{"compound": "Pt2CoNi", "space_group": "C2/m", "method": "SevenNet-l3i5 (machine-learned potential)", "formation energy [eV atom⁻¹]": 0.0}
{"compound": "InGa3Al4P8", "space_group": "R3m", "method": "HISS", "calculated band gap [eV]": 2.1}
{"compound": "Mg2Ag4Si2Se5S3", "space_group": "P1", "method": "PBEsol", "mean S NN distance [Å]": 2.150}
{"compound": "ordered Mg0.5Zn0.5Se", "space_group": "P-4m2", "method": "HSE06", "remark": "doubtful: it includes the strain energy of another functional's geometry", "enthalpy of mixing ΔH_mix from the F-43m end members ZnSe and MgSe [meV per atom]": 11.59}